1. Ca3Au2Si4 (C2/m): r²SCAN calculated band-gap energy 0.00 eV
2. PtTi2Se6 (C2/m): HSE calculated band-gap energy 0.24 eV
3. CsLiFeS2 (Cmme): HSE calculated band-gap energy 2.14 eV
4. Rb2Na2SeS (P4mm): r2SCAN+rVV10 calculated band-gap energy 2.73 eV
5. Gd6IrO12 (R-3): HSE calculated band-gap energy 2.08 eV
6. C10H6Cu2N4 (C2/c): HSE calculated band-gap energy 2.75 eV
7. Ca2ScIrO6 (C2/m): HSE calculated band-gap energy 0.65 eV
8. Tl2HgO2 (P2_1/c): r2SCAN+rVV10 calculated band-gap energy 1.49 eV
9. Rb2LiVF6 (Fm-3m): HSE calculated band-gap energy 3.58 eV
10. YAg3Pd4O12 (Im-3): HSE calculated band-gap energy 0.00 eV
11. CsRb2TlBi2 (Ibam): r2SCAN+rVV10 calculated band-gap energy 0.24 eV
12. CrPd6Cu5 (Cmmm): r²SCAN calculated band-gap energy 0.00 eV
13. LiBa4Sb3O12 (Im-3m): GW (G0W0@r2SCAN) calculated band-gap energy 4.03 eV
14. Ag3SbS4 (I-42m): HSE calculated band-gap energy 1.16 eV
15. GdNpCl6 (C2): HSE calculated band-gap energy 3.65 eV
16. BaNdZn3GaO7 (P6_3mc): HSE (remark: 4f levels left out) calculated band-gap energy 3.92 eV